DFT results

crystal	space group	method	result
orthorhombic Hf6FeZn5	Immm, no. 71	r2SCAN meta-GGA	mean Bader charge (Hf) 1.14 e; mean Bader charge (Fe) -1.40 e; mean Bader charge (Zn) -1.09 e
orthorhombic LaNiCu2Ga	Imm2, no. 44	r2SCAN meta-GGA	colour CIELAB (L*) 83; colour CIELAB (a*) 1; colour CIELAB (b*) 4; colour CIELAB (C*) 4
orthorhombic Cs2CuBr2Cl2	Cmce, no. 64	r2SCAN+rVV10	volume 32.8 Å³/atom
orthorhombic Nb6VSn	Cmmm, no. 65	r2SCAN meta-GGA	field gradient Vzz (V) 4.86 ×10²¹ V/m²; field gradient's asymmetry (V) 0.59; quadrupole coupling size (V) 6.11 MHz; highest NQR line (V) 1.26 MHz; field gradient Vzz (Sn) -8.17 ×10²¹ V/m²; field gradient's asymmetry (Sn) 0.17
monoclinic Ni7Pt5	C2/m, no. 12	r2SCAN meta-GGA	energy of formation -0.08 eV/atom
Li2Mn3CrO8	C2/m	r2SCAN+U	site moments (Cr) -2.40 μB
cubic ordered Ba0.25Sr0.75Te	Pm-3m, no. 221	r2SCAN+rVV10	bulk over shear modulus 1.63; longitudinal sound speed 3.63 km/s; transverse sound speed 2.11 km/s; mean sound speed 2.34 km/s; Debye temperature 206 K; minimum lattice thermal conductivity 0.38 W/(m K)
triclinic C20H18N4	P-1, no. 2	r2SCAN+rVV10	bulk over shear modulus 2.60; longitudinal sound speed 4.03 km/s; transverse sound speed 2.03 km/s; mean sound speed 2.28 km/s; Debye temperature 324 K; minimum lattice thermal conductivity 1.0 W/(m K)